With BEEF-vdW, on RPBE's structures, we obtain for the (111) surface of Ag (Fm-3m) an E_ads of COOH (BEEF-vdW) of 0.22 eV, a COOH adsorption energy minus HCOO adsorption energy using the BEEF-vdW functional of 0.91 eV and an E_ads of HCOO (BEEF-vdW) of -0.69 eV.